{"formula": "gas-phase negative ion formation via e⁻ + In(O)H → InO + H⁻", "xc": "ωB97M-V//ωB97X-D3(BJ)", "remark": "not checked against measurements", "thermodynamic threshold energy at 0 K [eV]": 1.60}
{"formula": "electron-induced loss of a singly charged hydrogen cation from gas-phase SnH3(CF3) leaving neutral SnH2(CF3) and 2 free electrons", "xc": "ωB97M-V//ωB97X-D3(BJ)", "remark": "not checked against measurements", "thermodynamic threshold energy at 0 K [eV]": 16.67}
{"formula": "gas-phase ion-pair formation e⁻ + Si(NC4H8) → Si⁻ + NC4H8⁺ (rearranged) + e⁻", "case": "ligand: pyrrolidino", "xc": "B2GP-PLYP-D3(BJ)//ωB97X-D3(BJ)", "remark": "not checked against measurements", "thermodynamic threshold energy at 0 K [eV]": 7.82}
{"formula": "gas-phase dissociative ionization e⁻ + CF3CH=CF2 → CF3CHCF⁺ (rearranged) + F + 2 e⁻", "case": "parent molecule: 1,1,3,3,3-pentafluoropropene", "xc": "PBE0-D3(BJ)//ωB97X-D3(BJ)", "thermodynamic threshold energy at 0 K [eV]": 12.26}
{"formula": "gas-phase electron-impact dissociative ionization e + Ge(SH)4 → Ge(SH)3⁺ + SH + 2e", "xc": "PBE0-D3(BJ)//ωB97X-D3(BJ)", "remark": "not checked against measurements", "thermodynamic threshold energy at 0 K [eV]": 10.06}
{"formula": "gas-phase dissociative electron attachment e⁻ + BCl(NMe2) → B(NMe2) + Cl⁻", "xc": "r²SCAN-D4//ωB97X-D3(BJ)", "remark": "not checked against measurements", "thermodynamic threshold energy at 0 K [eV]": 0.57}
{"formula": "electron-induced loss of a singly charged oxygen cation from gas-phase SbO2Br leaving neutral SbOBr and 2 free electrons", "xc": "ωB97M-V//ωB97X-D3(BJ)", "remark": "not checked against measurements", "thermodynamic threshold energy at 0 K [eV]": 15.88}
{"formula": "gas-phase dissociative electron attachment e⁻ + MoCpH(CO)3 → MoCp(CO)3⁻ + H", "xc": "PBE0-D3(BJ)//ωB97X-D3(BJ)", "remark": "not checked against measurements", "thermodynamic threshold energy at 0 K [eV]": 0.28}
{"formula": "gas-phase dissociative ionization e⁻ + SiH3(NsBu2) → SiH2(NsBu2)⁺ + H + 2 e⁻", "xc": "PBE0-D3(BJ)//ωB97X-D3(BJ)", "remark": "not checked against measurements", "thermodynamic threshold energy at 0 K [eV]": 9.55}
{"formula": "the gas-phase dissociative electron attachment e⁻ + Ni(EtCp)F → NiF + EtCp⁻", "xc": "r²SCAN-D4//ωB97X-D3(BJ)", "remark": "not checked against measurements; an electronic state is unsure", "thermodynamic threshold energy at 0 K [eV]": 2.28}
{"formula": "EI fragmentation Ir(SiH3)(CO)3 + e⁻ → [SiH3]⁺ + Ir(CO)3 + 2e⁻ (gas phase)", "xc": "PBE0-D3(BJ)//ωB97X-D3(BJ)", "remark": "not checked against measurements", "thermodynamic threshold energy at 0 K [eV]": 11.30}
{"formula": "gas-phase dissociative ionization e⁻ + Si(OH)(OtBu)2 → Si(OH)(OtBu) + OtBu⁺ (rearranged) + 2 e⁻", "xc": "ωB97M-V//ωB97X-D3(BJ)", "remark": "not checked against measurements", "thermodynamic threshold energy at 0 K [eV]": 8.59}
{"formula": "gas-phase electron-impact dissociative ionization e + SiH3(OCH2CF3) → SiH3⁺ + OCH2CF3 + 2e", "xc": "ωB97M-V//ωB97X-D3(BJ)", "remark": "not checked against measurements", "thermodynamic threshold energy at 0 K [eV]": 12.73}
{"formula": "the gas-phase dissociative ionization e⁻ + ZrClBr3 → ZrBr3 + Cl⁺ + 2 e⁻", "xc": "r²SCAN-D4//ωB97X-D3(BJ)", "remark": "not checked against measurements", "thermodynamic threshold energy at 0 K [eV]": 17.96}
{"formula": "gas-phase dissociative ionization e⁻ + Ru(allyl)Cl(CO) → RuCl(CO)⁺ + allyl + 2 e⁻", "xc": "r²SCAN-D4//ωB97X-D3(BJ)", "remark": "not checked against measurements", "thermodynamic threshold energy at 0 K [eV]": 11.84}
{"formula": "gas-phase ion-pair formation e⁻ + Zr(NMe2)2(OH)2 → Zr(NMe2)2(OH)⁺ + OH⁻ + e⁻", "xc": "B2GP-PLYP-D3(BJ)//ωB97X-D3(BJ)", "remark": "not checked against measurements", "thermodynamic threshold energy at 0 K [eV]": 9.14}